Computed values

At the harmonic transition-state theory on r2SCAN+rVV10//rev-vdW-DF2 level, CH$_2$C(C)CHCHC(ads) → CHCHC(ads) + CH$_2$CC(ads) on ScSi(010) (Sc/Si termination, cell axes c < a < b) (remark: the same calculation in rev-vdW-DF2 missed its lab check on barriers) shows a log10(k$_f$/s⁻¹) at 200 °C of -1.1, a log10(k$_f$/s⁻¹) at 300 °C of 1.5, a log10(k$_f$/s⁻¹) at 400 °C of 3.3 and a log10(k$_{rev}$/s⁻¹) at 300 °C, per site at unit coverages of 2.4. At the harmonic transition-state theory on RPBE//rev-vdW-DF2 level, the reaction Al(N(CH3)2)2* + TiCpCl3* → Al(N(CH3)2)2Cl* + TiCpCl2* on Al-terminated γ-TiAl(110) (remark: may include the slab's own magnetism; close to its periodic image, so may depend on the cell's size; a lower minimum lies just before the saddle) shows a base-10 logarithm of the per-site forward rate constant in s⁻¹ at 200 °C and unit coverages of 5.5, a base-10 logarithm of the per-site forward rate constant in s⁻¹ at 300 °C and unit coverages of 6.5 and a base-10 logarithm of the per-site forward rate constant in s⁻¹ at 400 °C and unit coverages of 7.2. At the harmonic transition-state theory on r2SCAN+rVV10//rev-vdW-DF2 level, the surface reaction CH$_3$CH_ads → CH$_2$CH_ads + H_ads on NiAl(110), Al/Ni termination (remark: the same calculation in rev-vdW-DF2 missed its lab check on barriers) shows a log10(k$_f$/s⁻¹) at 200 °C of 8.2, a log10(k$_f$/s⁻¹) at 300 °C of 8.9, a log10(k$_f$/s⁻¹) at 400 °C of 9.5 and a log10(k$_{rev}$/s⁻¹) at 300 °C, per site at unit coverages of 6.5. At the harmonic transition-state theory on rev-vdW-DF2 level, SiCl$_3$N(C(CH$_3$)(NCH(CH$_3$)$_2$))(CH(CH$_3$)$_2$)* → SiCl$_2$N(C(CH$_3$)(NCH(CH$_3$)$_2$))(CH(CH$_3$)$_2$)* + Cl* on the Ni/Si-terminated NiSi(111) surface (remark: this method missed its lab check on barriers; a lower, chelated state may have been missed) shows a log10(k$_f$/s⁻¹) at 200 °C of 6.4, a log10(k$_f$/s⁻¹) at 300 °C of 7.4 and a log10(k$_f$/s⁻¹) at 400 °C of 8.2. At the harmonic transition-state theory on r2SCAN+rVV10//rev-vdW-DF2 level, the reaction cyclo[C(CF3)CHC(CF3)OSiHO]* → SiHOC(CF3)(CHC(CF3)(O))* on Cu(111) (remark: the same calculation in rev-vdW-DF2 missed its lab check on barriers) shows a log10(k$_f$/s⁻¹) at 200 °C of 3.3, a log10(k$_f$/s⁻¹) at 300 °C of 5.0, a log10(k$_f$/s⁻¹) at 400 °C of 6.2 and a common logarithm of the rate constant of the back reaction in s⁻¹ at 300 °C of 11.8. At the harmonic transition-state theory on optB88-vdW//rev-vdW-DF2 level, the reaction Co(Me-amd)* + H* → Co* + HMe-amd* on Al/Co-terminated CoAl(110) (HMe-amd: N,N'-dimethylacetamidine, Me-amd: N,N'-dimethylacetamidinate) (remark: the same calculation in rev-vdW-DF2 missed its lab check on barriers; the program warned about an electronic state) shows a base-10 logarithm of the per-site forward rate constant in s⁻¹ at 200 °C and unit coverages of -1.3, a base-10 logarithm of the per-site forward rate constant in s⁻¹ at 300 °C and unit coverages of 1.3, a base-10 logarithm of the per-site forward rate constant in s⁻¹ at 400 °C and unit coverages of 3.1 and a log10(k$_{rev}$/s⁻¹) at 300 °C, per site at unit coverages of 7.0. At the harmonic transition-state theory on r2SCAN+rVV10//rev-vdW-DF2 level, c-[C(CH(CH$_3$)$_2$)CHCHC(CH$_2$)CHCH]* → c-[C(C(CH$_3$)$_2$)CHCHC(CH$_2$)CHCH]* + H* on Ru(0001) (remark: the same calculation in rev-vdW-DF2 missed its lab check on barriers) shows a log10(k$_f$/s⁻¹) at 200 °C of 8.8, a log10(k$_f$/s⁻¹) at 300 °C of 9.5, a log10(k$_f$/s⁻¹) at 400 °C of 9.9 and a log10(k$_{rev}$/s⁻¹) at 300 °C, per site at unit coverages of 5.3. At the harmonic transition-state theory on rev-vdW-DF2 level, the dissociation AlCl* → Al* + Cl* on Al/Rh-terminated RhAl(110) (remark: this method missed its lab check on barriers) shows a log10(k$_f$/s⁻¹) at 200 °C of 2.5, a log10(k$_f$/s⁻¹) at 300 °C of 4.2, a log10(k$_f$/s⁻¹) at 400 °C of 5.4, a log10(k$_{rev}$/s⁻¹) at 300 °C, per site at unit coverages of 11.4 and a common logarithm of the reaction probability per molecule striking the surface from the gas at 300 °C of 0.0. According to harmonic transition-state theory on RPBE//rev-vdW-DF2, the reaction SiCl2CH3* → SiClCH3* + Cl* on Ni(111) has a log10(k$_f$/s⁻¹) at 200 °C of 11.6, a log10(k$_f$/s⁻¹) at 300 °C of 11.8, a log10(k$_f$/s⁻¹) at 400 °C of 11.9 and a log10(k$_{rev}$/s⁻¹) at 300 °C, per site at unit coverages of 7.8. According to harmonic transition-state theory on optB88-vdW//rev-vdW-DF2, CC(O)CCO(ads) → 2 CCO(ads) on Mo(321) (remark: the same calculation in rev-vdW-DF2 missed its lab check on barriers) has a log10(k$_f$/s⁻¹) at 200 °C of 3.1, a log10(k$_f$/s⁻¹) at 300 °C of 5.1, a log10(k$_f$/s⁻¹) at 400 °C of 6.4 and a log10(k$_{rev}$/s⁻¹) at 300 °C, per site at unit coverages of 0.2. According to harmonic transition-state theory on rev-vdW-DF2, the reaction IrO(acac)* → IrO* + acac* on Ir(111) (acac: acetylacetonate) (remark: this method missed its lab check on barriers; DFT didn't follow the whole path; the saddle is mainly another motion than the bond's breaking) has a log10(k$_f$/s⁻¹) at 200 °C of 7.4, a log10(k$_f$/s⁻¹) at 300 °C of 8.3, a log10(k$_f$/s⁻¹) at 400 °C of 9.0 and a log10(k$_{rev}$/s⁻¹) at 300 °C, per site at unit coverages of 4.0. According to harmonic transition-state theory on optB88-vdW//rev-vdW-DF2, the dissociation of adsorbed CHCHO into adsorbed C$_2$H$_2$ and O on Rh(111) (remark: the same calculation in rev-vdW-DF2 missed its lab check on barriers) has a log10(k$_f$/s⁻¹) at 200 °C of -0.4, a log10(k$_f$/s⁻¹) at 300 °C of 1.8, a log10(k$_f$/s⁻¹) at 400 °C of 3.5 and a log10(k$_{rev}$/s⁻¹) at 300 °C, per site at unit coverages of -0.3. At the harmonic transition-state theory on rev-vdW-DF2 level, the reaction cyclo[C(CH3)(Si)CHCHCHCH]* → (MeCp)* + Si* on Si-terminated PtSi(011) (axes b < a < c) (remark: this method missed its lab check on barriers) shows a log10(k$_f$/s⁻¹) at 200 °C of 6.7, a log10(k$_f$/s⁻¹) at 300 °C of 8.1, a log10(k$_f$/s⁻¹) at 400 °C of 9.2 and a log10(k$_{rev}$/s⁻¹) at 300 °C, per site at unit coverages of 7.8. According to harmonic transition-state theory on rev-vdW-DF2, Mo(NH$_3$)(CO)$_3$* → Mo(NH$_3$)(CO)$_2$* + CO* on the Mo/N-terminated β-Mo$_2$N(001) surface (remark: this method missed its lab check on barriers; only an estimate, as no saddle converged) has a log10(k$_f$/s⁻¹) at 200 °C of 10.4, a log10(k$_f$/s⁻¹) at 300 °C of 10.9 and a log10(k$_f$/s⁻¹) at 400 °C of 11.2. According to harmonic transition-state theory on rev-vdW-DF2, CH$_2$NH* → CHNH* + H* on the Al-terminated Al$_3$Ta(110) surface (remark: this method missed its lab check on barriers) has a log10(k$_f$/s⁻¹) at 200 °C of 3.7, a log10(k$_f$/s⁻¹) at 300 °C of 5.4, a log10(k$_f$/s⁻¹) at 400 °C of 6.6 and a common logarithm of the reaction probability per molecule striking the surface from the gas at 300 °C of -0.1. According to harmonic transition-state theory on optB88-vdW//rev-vdW-DF2, the reaction SiCl3CH3* → SiCl2CH3* + Cl* on Ni-terminated δ-Ni2Si(100) (axes b < a < c) (remark: the same calculation in rev-vdW-DF2 missed its lab check on barriers) has a log10(k$_f$/s⁻¹) at 200 °C of 6.1, a log10(k$_f$/s⁻¹) at 300 °C of 7.2, a log10(k$_f$/s⁻¹) at 400 °C of 7.9, a log10(k$_{rev}$/s⁻¹) at 300 °C, per site at unit coverages of 0.2 and a common logarithm of the reaction probability per molecule striking the surface from the gas at 300 °C of -0.5. At the harmonic transition-state theory on optB88-vdW//rev-vdW-DF2 level, the reaction SiH2SiH2* → 2 SiH2* on Si-terminated hexagonal MoSi2(10-11) (remark: the same calculation in rev-vdW-DF2 missed its lab check on barriers; the saddle has no imaginary mode on a rigid slab) shows a log10(k$_f$/s⁻¹) at 200 °C of 8.3, a log10(k$_f$/s⁻¹) at 300 °C of 9.2, a log10(k$_f$/s⁻¹) at 400 °C of 9.8 and a log10(k$_{rev}$/s⁻¹) at 300 °C, per site at unit coverages of 6.7. According to harmonic transition-state theory on optB88-vdW//rev-vdW-DF2, the reaction W(cyclo[CCHCHCHCHCH])(C6H6)* → W(C6H6)* + cyclo[CCHCHCHCHCH]* on Si-terminated tetragonal WSi2(112) (remark: the same calculation in rev-vdW-DF2 missed its lab check on barriers) has a log10(k$_f$/s⁻¹) at 200 °C of 11.1, a log10(k$_f$/s⁻¹) at 300 °C of 11.5, a log10(k$_f$/s⁻¹) at 400 °C of 11.7 and a log10(k$_{rev}$/s⁻¹) at 300 °C, per site at unit coverages of -2.2. According to harmonic transition-state theory on rev-vdW-DF2, the IrF* → Ir* + F* step on the mixed Al–Ir-terminated IrAl(110) slab (remark: this method missed its lab check on barriers) has a log10(k$_f$/s⁻¹) at 200 °C of 1.7, a log10(k$_f$/s⁻¹) at 300 °C of 3.6, a log10(k$_f$/s⁻¹) at 400 °C of 4.9 and a log10(k$_{rev}$/s⁻¹) at 300 °C, per site at unit coverages of 5.0. According to harmonic transition-state theory on RPBE//rev-vdW-DF2, the reaction Rh(Me-amd)(CO)2* → Rh(CH3NC(CH2)NCH3)(CO)2* + H* on Si-terminated MnP-type RhSi(011) (axes b < a < c) (Me-amd: N,N'-dimethylacetamidinate) has a log10(k$_f$/s⁻¹) at 200 °C of -2.5, a log10(k$_f$/s⁻¹) at 300 °C of -0.1, a log10(k$_f$/s⁻¹) at 400 °C of 1.6, a log10(k$_{rev}$/s⁻¹) at 300 °C, per site at unit coverages of 3.1 and a common logarithm of the reaction probability per molecule striking the surface from the gas at 300 °C of -6.4. According to harmonic transition-state theory on optB88-vdW//rev-vdW-DF2, SiH$_3$F* → SiH$_3$* + F* on the Si/Ti-terminated C54-TiSi$_2$(131) surface (lattice parameters a < b < c) (remark: the same calculation in rev-vdW-DF2 missed its lab check on barriers) has a log10(k$_f$/s⁻¹) at 200 °C of 10.9, a log10(k$_f$/s⁻¹) at 300 °C of 11.2, a log10(k$_f$/s⁻¹) at 400 °C of 11.4, a log10(k$_{rev}$/s⁻¹) at 300 °C, per site at unit coverages of 1.8 and a common logarithm of the reaction probability per molecule striking the surface from the gas at 300 °C of 0.0. At the harmonic transition-state theory on RPBE//rev-vdW-DF2 level, the reaction tmeda* + O* → CH3N(CH3)CH2CHN(CH3)CH3* + OH* on Co(0001) (tmeda: tetramethylethylenediamine) (remark: a lower path, on which other bonds change too, may exist) shows a base-10 logarithm of the per-site forward rate constant in s⁻¹ at 200 °C and unit coverages of -3.0, a base-10 logarithm of the per-site forward rate constant in s⁻¹ at 300 °C and unit coverages of -0.2, a base-10 logarithm of the per-site forward rate constant in s⁻¹ at 400 °C and unit coverages of 1.7 and a log10(k$_{rev}$/s⁻¹) at 300 °C, per site at unit coverages of 1.3. At the harmonic transition-state theory on rev-vdW-DF2 level, SiH$_3$* → SiH$_2$* + H* on the Si-terminated NiSi$_2$(111) surface (remark: this method missed its lab check on barriers) shows a log10(k$_f$/s⁻¹) at 200 °C of 4.7, a log10(k$_f$/s⁻¹) at 300 °C of 6.0, a log10(k$_f$/s⁻¹) at 400 °C of 6.9 and a log10(k$_{rev}$/s⁻¹) at 300 °C, per site at unit coverages of 7.1. According to harmonic transition-state theory on r2SCAN+rVV10//rev-vdW-DF2, the elementary step C$_2$H$_4$* → 2CH$_2$* on Al$_3$Sc(111) (Al/Sc-terminated) (remark: the same calculation in rev-vdW-DF2 missed its lab check on barriers) has a log10(k$_f$/s⁻¹) at 200 °C of -0.4, a log10(k$_f$/s⁻¹) at 300 °C of 2.1, a log10(k$_f$/s⁻¹) at 400 °C of 3.9, a log10(k$_{rev}$/s⁻¹) at 300 °C, per site at unit coverages of -4.2 and a common logarithm of the reaction probability per molecule striking the surface from the gas at 300 °C of -4.8. According to harmonic transition-state theory on optB88-vdW//rev-vdW-DF2, Cl loss from HfCl$_2$* to give HfCl* and Cl* on the Si-terminated (210) facet of HfSi (axis convention b < c < a) (remark: the same calculation in rev-vdW-DF2 missed its lab check on barriers) has a log10(k$_f$/s⁻¹) at 200 °C of -1.1, a log10(k$_f$/s⁻¹) at 300 °C of 1.4, a log10(k$_f$/s⁻¹) at 400 °C of 3.1 and a log10(k$_{rev}$/s⁻¹) at 300 °C, per site at unit coverages of 9.9. At the harmonic transition-state theory on r2SCAN+rVV10//rev-vdW-DF2 level, H loss from CHCHC* to give CCHC* and H* on the Si-terminated (210) facet of TiSi (axis convention b < c < a) (remark: the same calculation in rev-vdW-DF2 missed its lab check on barriers) shows a log10(k$_f$/s⁻¹) at 200 °C of 1.7, a log10(k$_f$/s⁻¹) at 300 °C of 3.7, a log10(k$_f$/s⁻¹) at 400 °C of 5.2 and a log10(k$_{rev}$/s⁻¹) at 300 °C, per site at unit coverages of 7.3. At the harmonic transition-state theory on RPBE//rev-vdW-DF2 level, *HCHO → *CH$_2$ + *O on theta-CuAl$_2$(001) (Al-terminated) shows a log10(k$_f$/s⁻¹) at 200 °C of 7.5, a log10(k$_f$/s⁻¹) at 300 °C of 8.6, a log10(k$_f$/s⁻¹) at 400 °C of 9.4, a log10(k$_{rev}$/s⁻¹) at 300 °C, per site at unit coverages of -6.7 and a common logarithm of the reaction probability per molecule striking the surface from the gas at 300 °C of 0.0. At the harmonic transition-state theory on optB88-vdW//rev-vdW-DF2 level, the C$_2$H$_2$ + O → CHC + OH reaction with all species adsorbed on Pt(111) (remark: the same calculation in rev-vdW-DF2 missed its lab check on barriers) shows a base-10 logarithm of the per-site forward rate constant in s⁻¹ at 200 °C and unit coverages of -1.2, a base-10 logarithm of the per-site forward rate constant in s⁻¹ at 300 °C and unit coverages of 1.4, a base-10 logarithm of the per-site forward rate constant in s⁻¹ at 400 °C and unit coverages of 3.2 and a log10(k$_{rev}$/s⁻¹) at 300 °C, per site at unit coverages of 6.8. At the harmonic transition-state theory on r2SCAN+rVV10//rev-vdW-DF2 level, the reaction MoOI* → MoI* + O* on Si-terminated Mo3Si(110) (remark: the same calculation in rev-vdW-DF2 missed its lab check on barriers) shows a log10(k$_f$/s⁻¹) at 200 °C of 1.5, a log10(k$_f$/s⁻¹) at 300 °C of 3.5, a log10(k$_f$/s⁻¹) at 400 °C of 5.0 and a log10(k$_{rev}$/s⁻¹) at 300 °C, per site at unit coverages of 8.1. At the harmonic transition-state theory on rev-vdW-DF2 level, the reaction SiClCH2CHCH2* → CH2CHCH2* + SiCl* on Co/Si-terminated CoSi(100) (remark: this method missed its lab check on barriers) shows a log10(k$_f$/s⁻¹) at 200 °C of 3.1, a log10(k$_f$/s⁻¹) at 300 °C of 4.9, a log10(k$_f$/s⁻¹) at 400 °C of 6.1 and a log10(k$_{rev}$/s⁻¹) at 300 °C, per site at unit coverages of 6.9. According to harmonic transition-state theory on optB88-vdW//rev-vdW-DF2, the decomposition of HfNI* to HfN* and I* on the Hf/N-terminated (100) surface of HfN (remark: the same calculation in rev-vdW-DF2 missed its lab check on barriers; the program warned about an electronic state; the saddle has no imaginary mode on a rigid slab; the saddle is mainly another motion than the bond's breaking) has a log10(k$_f$/s⁻¹) at 200 °C of 7.6, a log10(k$_f$/s⁻¹) at 300 °C of 8.5, a log10(k$_f$/s⁻¹) at 400 °C of 9.0 and a log10(k$_{rev}$/s⁻¹) at 300 °C, per site at unit coverages of 10.9.